Within r2SCAN on HSE06 geometries, a pair made of interstitial Zn and N replacing O in B4 zinc monoxide (charge +2, spin 1/2, about C1 symmetry, nucleus: N with 5 Zn at 1.97 to 2.20 Å, part of the defect and with the most spin) (remark: in a test radical the isotropic part was over 25% off the all-electron value) is found to have a ¹⁴N isotropic hyperfine coupling constant of 42.1 MHz and a nitrogen-14 anisotropic hyperfine parameter (A∥ − a)/2 of 28.5 MHz.